First-principles data

[PBEsol] polar orthorhombic (Pca21) ZrO2 with Si on 3.12% of the cation sites, stress-free, one quasi-random Zr31SiO64 cell, uniform polarization reversal with oxygen crossing the cation planes, through Pbcm (remark: the same calculation in r2SCAN+rVV10 missed its lab check; real films switch at far lower fields): ideal coercive field from the steepest point of the switching energy profile, forward = 17.1 MV/cm, ideal coercive field from the steepest point of the switching energy profile, backward = 17.1 MV/cm
[HSE06 on r²SCAN+rVV10 geometries] antipolar ZrO₂ (orthorhombic, Pbca, No. 61) with cation-site occupancies of 6.25% Gd and 3.12% Ge and a compensating O-site vacancy fraction of 1.56%, cell and ions relaxed to zero stress, single Zr₂₉Gd₂GeO₆₃ SQS cell (remark: not checked against measurements; 4f levels left out): HOMO energy relative to the polar Pca2_1 phase, anion-aligned = -0.14 eV, anion-aligned conduction band edge, with the polar Pca21 phase's conduction band edge as zero = -0.17 eV
[DD-PBE0] interstitial N₂ in amorphous In-Zn-O (In:Zn = 1:2), EF = EC, N₂ gas reference, site bordering a void, molecular N₂ for q = 0, one N without metal bonds, the other with N–Zn bond length 2.29 Å (remark: a learned potential made the glass; not checked against measurements; without dispersion; one site in one model): defect formation energy, q = 0 = 2.69 eV
[harmonic transition-state theory on rev-vdW-DF2] the reaction cyclo[CH2CH2CH2CH2CH2CH2CH2CH]* → cyclo[CH2CH2CH2CH2CH2CH2CHCH]* + H* on Al/Ir-terminated IrAl(110) (remark: this method missed its lab check on barriers): log10(kf/s⁻¹) at 200 °C = 8.3, log10(kf/s⁻¹) at 300 °C = 9.2, log10(kf/s⁻¹) at 400 °C = 9.8, 300 °C reverse rate constant per site at unit coverages, log10(k/s⁻¹) = 1.1
[PBEsol on r²SCAN geometries] silver in #225, substitutional V on the Ag site at the maximum of the generalized stacking fault energy (GSFE) curve for 1/6[112̄] slip on the (111) plane (remark: not checked against measurements): E_seg at the site nearest the fault plane, negative for binding = 0.045 eV, minimum segregation energy among sites near the fault, negative if attractive = 0.004 eV
[transition-state theory on ωB97M-V//r²SCAN+rVV10] amorphous Al₂O₃ film surface with an areal OH density of 7.2/nm², reaction O-H* + Si(nBu)(OH)3 → O-Si(nBu)(OH)2* + H2O (Si(nBu)(OH)3 = butyltrihydroxysilane), 10 Pa gas pressure, 1.11 nm² cell (remark: r2SCAN+rVV10 missed its lab check on sticking probabilities; a lower path may exist; one patch of a glass that a learned potential made; the saddle covers only part of the step; the slab has a lower form; with estimated vibrations): lg(k/s⁻¹) for the reaction starting from the adsorbed state, 250 °C = 0.9
[optB88-vdW//rev-vdW-DF2] the reaction Sc(CH3)Cp2* + H* → ScCp2* + CH4* on Al/Sc-terminated Al3Sc(111) (remark: the same calculation in rev-vdW-DF2 missed its lab check; the barrier may be far too high, as the path may not begin at the reactant's lowest pose): Ea relative to separately adsorbed reactants = 1.36 eV
[HSE06] cubic indium phosphide in #216, Cuᵢ center, charge state +1 (remark: rough, as it relaxed to another structure than r2SCAN's; that move may be an artifact of one k-point): Cu–In distance (4th to 6th nearest In atoms) = 3.04 angstrom, radial spring constant between copper and the 4th to 6th closest indium atoms = 0.9 eV/Å²